Calculated properties

Li4Fe3Ti3Sn2O16 (space group Cm) by r2SCAN+U -> heat of formation -2.39 eV/atom
NaNbO2 (sodium niobium oxide) (space group P6_3/mmc, no. 194) by r2SCANh, of the electrons alone, at long wavelengths -> birefringence 1.332, refraction index 2.755